First-principles data

crystal; symmetry; functional; L*; CIELAB a*; b* value; C* (CIELAB color)
Fe-Co compound Fe4Co3; R-3m; r2SCAN; 76; -1; 0.00; 1